r2SCAN on HSE06 geometries gives an O vacancy (V(O)) in wurtzite zinc oxide (P6_3mc, no. 186) (charge +1, spin 1/2, about C3v symmetry, nucleus: Zn with 4 O at 1.96 to 2.00 Å, 3.17 Å from the atom with the most spin, mean of 6 alike) (remark: this charge is never the stable one; the isotropic part lacks core polarization) an isotropic hyperfine coupling constant of ⁶⁷Zn of 2.36 MHz and a ⁶⁷Zn anisotropic hyperfine constant b (A∥ = a + 2b) of 0.31 MHz.